| crystal | symmetry | system | theory | remark | result |
|---|---|---|---|---|---|
| BiLa2As | P4/mmm, no. 123 | - | MACE-MPA-0 (machine-learned potential) | - | lowest zone-centre optic mode frequency (negative when imaginary) 52.84 cm⁻¹ |
| SO3 | P21/c, no. 14 | +3% biaxial strain parallel to (001) | SCAN | - | theoretical band gap 5.92 eV |
| AlCa2Ba | Cmcm, no. 63 | - | DFT (r2SCAN) | - | average volume per atom 40.2 Å³ per atom |
| ε1-Cu3Ge | Pmmn | +2% biaxial strain in the (001) plane, other dimensions held | DFT (r2SCAN) | - | density of states within about 0.2 eV of the Fermi energy 0.263 states/eV per atom; energy difference ΔE with respect to the unstrained lattice 8.297 meV/atom; ⟨σ∥⟩ (tension positive) 5.614 GPa |
| C2I4O2Pt2 | C2/c, no. 15 | - | sX-LDA | - | theoretical minimum direct band gap 2.155 eV |
| ordered Cd0.25Zn0.75Se | P-4m2, no. 115 | - | SCAN+rVV10 | - | E_form -0.73 eV per atom |
| CrSc3N | Pm-3m, no. 221 | - | DFT (r2SCAN) | not the ground state | mass per unit volume 3.746 g/cm^3; mean nearest-neighbour (NN) spacing 2.418 Å; unit-cell parameter a 4.466 Å; average distance from the Cr site to its 12 nearest neighbors 3.158 Å |
| LuSbO4 | P2/c, no. 13 | with the lattice vectors of LuBiO4 | hybrid DFT (HSE06) | - | theoretical band gap 3.34 eV |